First-principles data

Formula & Symmetry & Method & Remark & Excess enthalpy over a mechanical mixture of P-62m ZrRuSi and P-62m ZrWSi [meV per atom] \\
\hline
orthorhombic W$_{2}$RuZr$_{3}$Si$_{3}$ & Amm2 & MACE-MPA-0 (machine-learned potential) & doubtful: the cell and its end members may not have kept one structure & -1.712 \\
Zr3Ru2WSi3 & Amm2 & PBE & doubtful: the cell and its end members may not have kept one structure & -34.94 \\